Within transition-state theory on optB88-vdW//r2SCAN+rVV10 (no better than guessing on published processes), the initial uptake of MoF6 with no inhibitor on Cu2O(100) with 5.6 bridging OH per nm² (a model of copper's native oxide) versus amorphous Si3N4 with 4.3 NH2 and 4.3 NH per nm² (precursor pressure at the surface 10 Pa) (remark: r2SCAN+rVV10 missed its lab check on sticking probabilities; first steps on ideal surfaces, not a film's selectivity; one patch of a glass that a learned potential made; the slab has a lower form; this approach missed its lab check on selectivity) is found to have a decimal log of the ratio of uptake rates on oxidized Cu and on Si3N4 at 250 °C of 0.5 and a decimal log of the ratio of uptake rates on oxidized Cu and on Si3N4 at 400 °C of 1.8.